Q: What does r2SCAN+rVV10 give for the (010) surface of AlSbSe3 (space group Cmc21)?
A: The VBM depth below vacuum is 5.58 eV.

Q: What does r2SCAN+rVV10 give for InTeS(010) surface (space group P2$_1$/c)?
A: The γ$_{surf}$ is 0.43 J/m².

Q: What does DFT (r2SCAN) give for B2 IrSc(111) surface (space group Pm$\bar{3}$m)?
A: The γ$_{surf}$ is 2.32 J/m².

Task: estimate the AFQMC on the volume (with the RPA's size correction) result for elpasolite Rb2KGaF6 (space group Fm-3m).
Answer: AFQMC bulk modulus 46.6 GPa, AFQMC equilibrium volume 16.85 A^3/atom and relative change in cell volume on going from DFT to auxiliary-field QMC -0.8 %

Q: What does DFT (r2SCAN) give for K$_2$PO$_3$F (space group Pnma)?
A: The bulk modulus K is 32 GPa.

Q: What does the RPA on a reaction (on r2SCAN's orbitals, with some energies from r2SCAN+rVV10) give for InCuTeS (space group I2$_1$2$_1$2$_1$) (remark: with the correction of another form of a product)?
A: The RPA energy released on O$_2$ uptake is 5.02 eV per molecule.

Task: estimate the DFT (r2SCAN) result for Zn$_2$Ir$_3$Si(10$\bar{1}$3) surface (space group P$\bar{3}$m1).
Answer: γ$_{surf}$ 2.02 J/m²

Task: estimate the DFT (r2SCAN) result for DyP (space group Fm-3m).
Answer: cell volume per atom 22.7 A^3/atom

Task: estimate the r2SCAN+rVV10 result for Tl$_4$SeI$_2$(101) surface (space group Cmce) (remark: perhaps lowered by a distortion).
Answer: γ$_{surf}$ 0.15 J/m²

Task: estimate the DFT (r2SCAN) result for Co$_8$Ge (space group I4/mmm).
Answer: E$_{form}$ 0.03 eV per atom

Task: estimate the DFT (r2SCAN) result for Al$_3$FeSc$_4$(103) surface (space group P4/mmm).
Answer: γ$_{surf}$ 1.61 J/m²

Q: What does DFT-PBEsol give for InReZr$_2$ (space group P4/mmm)?
A: The E$_{form}$ is -0.34 eV per atom.

Q: What does DFT (r2SCAN) give for half-Heusler IrZrSb?
A: The E$_{form}$ is -1.11 eV per atom.

Task: estimate the PBEsol+DMFT at 600 K with U = 6.6 eV and a fixed double counting, paramagnetic result for Fe7Ni5 (space group P4/mmm) (u: 6.6, double counting: fixed, bands: pbesol, kelvin: 600).
Answer: DMFT bandgap E$_g$ in the PM phase 0.0 eV, largest long-lived local moment of the paramagnet along a single axis from dynamical mean-field theory 2.19 μB and largest instantaneous local magnetic moment along one axis from DMFT 2.56 μB

Task: estimate the hybrid DFT (HSE06) result for AgZnPS4 (space group Pna21).
Answer: Young's modulus E from the HSE06 hybrid functional 51 GPa, shear modulus of elasticity 20 GPa, bulk modulus (K) 36 GPa, minimum shear modulus 16.5 GPa and fraction of the volume contraction along the least compressible direction 29.9 %

Task: estimate the DFT (r2SCAN) result for Ni$_4$Co$_4$Fe (space group I4/mmm).
Answer: shear modulus of elasticity 83 GPa and tensile modulus 221 GPa

Q: What does DFT (r2SCAN) give for Sr$_4$Ba$_3$O$_7$ (space group Immm)?
A: The E$_{form}$ is -2.85 eV per atom.

Q: What does r2SCAN+rVV10 give for Cd$_3$AsI$_3$ (space group Pm)?
A: The E$_{form}$ is -0.50 eV per atom.

Task: estimate the DFT (r2SCAN) result for Fe$_7$Mo$_6$(10$\bar{1}$4) surface (space group R$\bar{3}$m).
Answer: work function 4.24 eV

Q: What does DFT (r2SCAN) give for CdAu$_2$La$_2$ (space group P4/mbm)?
A: The bulk modulus K is 70 GPa.

Task: estimate the hybrid DFT (HSE06) result for Mg4ZrN4 (space group P-1).
Answer: calculated minimum direct energy gap 2.54 eV

Task: estimate the DFT (r2SCAN) result for Nb$_5$H$_4$ (space group Cccm).
Answer: E$_{form}$ -0.27 eV per atom

Task: estimate the rev-vdW-DF2 result for rock salt PbSe.
Answer: ρ 8.11 g/cc and E$_{hull}$ (compound itself excluded from the hull) -310 meV atom⁻¹
Experiment gives it a density of 8.275 g/cm³ (clausthalite, calculated from X-ray cell).

Task: estimate the hybrid DFT (HSE06) result for Si$_3$P$_4$ (space group I$\bar{4}$2m).
Answer: calculated minimum direct energy gap 1.29 eV

Q: What does r2SCAN+rVV10 give for ZrSnF6 (space group P2/c)?
A: The ρ is 5.01 g/cc, the E$_{hull}$ (compound itself excluded from the hull) is -3 meV atom⁻¹ and the cohesion energy is 5.32 eV per atom.
In experiments on ZrSnF6 (phase not stated), the density is 4.21 g/cm³ (298 K).

Q: What does DFT (r2SCAN) give for FeO (space group P$\bar{1}$)?
A: The ρ is 6.20 g/cc, the E$_{hull}$ (compound itself excluded from the hull) is 179 meV atom⁻¹, the cohesion energy is 5.01 eV per atom and the electronic density of states at the Fermi level N(E$_F$) is 0.21 per eV per atom.
As measured, FeO (Fm-3m) has a cohesive energy of 4.84 eV per atom. As measured, FeO (cubic, Fm-3m) has a density of 5700 kg/m³ (298 K).

Q: What does DFT (r2SCAN) give for GaBaSi$_5$O$_2$N$_7$(001) surface (space group P1)?
A: The γ$_{surf}$ is 1.69 J/m².

Q: What does r2SCAN+rVV10 give for VTiP(210) surface (space group Pnma)?
A: The γ$_{surf}$ is 2.42 J/m².

Task: estimate the r2SCAN+rVV10 result for Ba$_2$SiSe$_3$S (space group P2$_1$/m).
Answer: ρ 4.63 g/cc, E$_{hull}$ (compound itself excluded from the hull) 27 meV atom⁻¹ and cohesion energy 4.67 eV per atom

Task: estimate the hybrid DFT (HSE06) result for Ag$_4$NaF$_5$ (space group I4/m).
Answer: calculated energy band gap 1.74 eV

Q: What does r2SCAN+rVV10 give for GaS (space group R$\bar{3}$m)?
A: The ρ is 3.91 g/cc, the E$_{hull}$ (compound itself excluded from the hull) is 6 meV atom⁻¹ and the cohesion energy is 3.82 eV per atom.
Measurements on GaS (P63/mmc) find a density of 3.86 g/cm³ (298 K).

Q: What does derived from r2SCAN and from the RPA on formation and cohesion (on r2SCAN's orbitals) give for Sc$_3$CO$_2$ (space group C2/m)?
A: The absolute deviation of the functional's formation energy E$_f$ from the RPA value is 0.04 eV per atom.